Calculated properties

- Cs2KInSb2 (Ibam): r2SCAN+rVV10 elastic stiffness C11 22.8 GPa, elastic stiffness C12 10.0 GPa, elastic stiffness C13 6.2 GPa, elastic stiffness C22 28.4 GPa, elastic stiffness C23 11.6 GPa, elastic stiffness C33 34.2 GPa